DFT results

Si(nPr)(OMe)3 adsorbed on amorphous SiO2 with 4.1 Si-CH3 per nm² (coverage 0.69 per nm², intact) was studied in HSE06-D3//r2SCAN+rVV10 (remark: not checked against measurements; one small patch, and a learned potential made the glass), where its E$_{ad}$ (negative values indicate attraction to the surface) equals -0.83 eV.